1. Tl2S2Te (110) surface (Cmc21), thickness t = 17.8 Å: r²SCAN+rVV10 (remark: doubtful: it includes the strain energy of another functional's geometry) surface energy 0.36 J/m²
2. Cu2HgSnTe4 (I-42m), cobalt replacing tin, 1/4 substitution: DFT-r2SCAN substitution energy 0.85 eV
3. AuAg12Sn6 (R-3), neutral silver interstitial, calculated in a cell of 38 atoms: DFT-HSE06 density of states within about 0.4 eV of the Fermi level 0.240 states/eV per atom
4. CrAu8Ag2 (001) surface (P-1), thickness t = 7.6 Å: DFT-r2SCAN (remark: not the ground state) density of states within about 0.2 eV of the Fermi level 0.324 states/eV per atom, spin polarisation near the Fermi level 5.25 %, largest spin moment on one atom 3.917 μB
5. Hf3TiSe5Te3 (P3m1), chlorine replacing selenium (site 5 of 5), 20% Cl-doped: r²SCAN+D3(BJ) density of states within about 0.4 eV of the Fermi level 0.398 states/eV per atom
6. Ca7CuPt2O12 (C2): WC largest spin moment on one atom 0.505 μB
7. Y3Cu4Zn2 (010) surface (C2/m), thickness t = 8.5 Å: DFT-PBEsol surface energy 1.42 J/m²
8. D024 ZrPt3 (0001) surface (P63/mmc), thickness t = 16.2 Å: DFT-PBEsol density of states within about 0.2 eV of the Fermi level 0.408 states/eV per atom
9. Mn5Si3-type Y5Si3, sodium replacing yttrium (15-fold site), 1/20 substitution: DFT-PBEsol density of states within about 0.4 eV of the Fermi level 0.666 states/eV per atom
10. Hf4IrAu (P4/mmm), In substituting for Au, 11.1% In: DFT-r2SCAN density of states within about 0.4 eV of the Fermi level 0.523 states/eV per atom
11. RuNiCu2Al4 (Amm2), Zn substituting for Al (site 1 of 2), 1 in 16: optB88-vdW density of states within about 0.4 eV of the Fermi level 0.310 states/eV per atom
12. HfCu2In (110) surface (Fm-3m), thickness t = 4.5 Å: DFT-PBEsol calculated band gap 0.00 eV
13. TiS2, niobium replacing titanium in a sheet, 1/12 substitution: DFT-HSE06 calculated widest gap near the Fermi level 0.388 eV, calculated gap between filled and empty levels 0.000 eV
14. Ti5CuSb2 (C2/c), zinc replacing copper, 1/4 substitution: PBEsol+DMFT largest lasting moment of a d shell in the paramagnet 0.291 μB, largest instantaneous moment of a d shell 1.708 μB
15. MgCu2SnSe4 (P-42m), S substituting for Se, 1 in 16: DFT-PBEsol substitution energy -0.27 eV
16. PtAu (100) surface (Cmmm), thickness t = 8.3 Å: DFT-r2SCAN mean distance to the nearest neighbour 2.688 Å, distance between the film's outermost nuclei 7.029 Å, shortest distance between two atoms 2.612 Å
17. MnFe2Ni (P3m1), (11-20) surface, 4.9 Å film: r²SCAN+rVV10 density of states within about 0.2 eV of the Fermi level 0.700 states/eV per atom, spin polarisation near the Fermi level -51.28 %, largest spin moment on one atom 4.204 μB
18. MnNiF6 (R-3), titanium replacing manganese, 1/4 substitution: r²SCAN+rVV10 substitution energy -4.85 eV
19. CdPbSn2Be2Se6 (Pm): WC calculated band gap 0.00 eV
20. Na4Zn2FeCuF12 (Cm): SevenNet-0 (machine-learned potential) volume 12.1 Å³ per atom
21. 1T-PtSe2 (P-3m1), neutral Pt interstitial, 27-atom cell: vdW-DF-C09 density of states within about 0.4 eV of the Fermi level 0.346 states/eV per atom
22. Ba2Au3AgGa4 (P-4m2), neutral antisite gallium on the gold sublattice (5-fold site), calculated in a cell of 30 atoms: r²SCAN+SOC density of states within about 0.4 eV of the Fermi level 0.484 states/eV per atom
23. Hf3Zr3CoAl2 (P-62m): mBEEF formation energy -0.32 eV per atom
24. RhPd4Ni4 (110) surface (I4/mmm), thickness t = 11.2 Å: HSE12 (remark: doubtful: it includes the strain energy of another functional's geometry) surface energy 0.69 J/m²
25. Li4SSe (101) surface (P4/mmm), thickness t = 16.7 Å: vdW-DF2 ionization energy 4.87 eV
26. Bi3Te4, iodine replacing tellurium (6-fold site) in a sheet, 25% I-doped: r²SCAN+D4 (remark: doubtful) work function 4.43 eV
27. monoclinic wolframite-type CuWO4, zinc replacing tungsten, 1/4 substitution: r²SCAN+rVV10 (remark: not the ground state) net spin moment of the cell 2 μB, largest spin moment on one atom 0.983 μB
28. IrTe5 (010) surface (C2/m), thickness t = 6.1 Å: r²SCAN+SOC work function 4.86 eV
29. Pt5Cu3 (R-3m): DFT-r2SCAN density of states within about 0.4 eV of the Fermi level 0.697 states/eV per atom
30. ZrFe2OsB2 (Cmmm): DFT-PBEsol magnetic moment 0.37 μB per atom
31. WMo3S3Se5 (Cm), neutral antisite sulfur on the molybdenum sublattice (next to 2 S and 4 Se), 24-atom simulation cell, with respect to the elemental phases: vdW-DF-cx (remark: doubtful: it includes the strain energy of another functional's geometry) formation energy 4.78 eV
32. Ta5Mo (010) surface (Cmmm), thickness t = 20.8 Å: DFT-PBEsol work function 4.85 eV